DFT results

Ca1 Mn3 O12 V4 [Cm, No. 8] was studied in PBE+U, where its enthalpy of formation equals -2.46 eV atom⁻¹.

When FeAs (Pnma) is measured, the formation enthalpy is -43.51 kJ/mol (westerveldite, 298.15 K). Within DFT (PBE), MnP-type FeAs [Pnma, No. 62] is found to have an enthalpy of formation of -0.21 eV atom⁻¹.

Bi2 Co1 Ir1 O6 [P4mm, No. 99] was studied in DFT-LDA (remark: doubtful: it includes the strain energy of another functional's geometry), where its enthalpy of formation equals -1.23 eV atom⁻¹.

Ge3 Mo2 Si5 V2 [Amm2, No. 38] was studied in MACE-MPA-0 (machine-learned potential), where its enthalpy of formation equals -0.34 eV atom⁻¹.

Al1 As1 Ga3 N3 [P3m1, No. 156] was studied in r2SCAN meta-GGA, where its enthalpy of formation equals -0.41 eV atom⁻¹.

Within MS2, As2 Se1 Te2 [C2/m, No. 12] (remark: doubtful: it includes the strain energy of another functional's geometry) is found to have an enthalpy of formation of 0.02 eV atom⁻¹.

Within DFT-LDA, Au1 Cu1 In1 [P3m1, No. 156] (remark: doubtful: it includes the strain energy of another functional's geometry) is found to have an enthalpy of formation of 0.06 eV atom⁻¹.

Within BLYP, YBi2 [Cmcm] is found to have an enthalpy of formation of -0.45 eV atom⁻¹.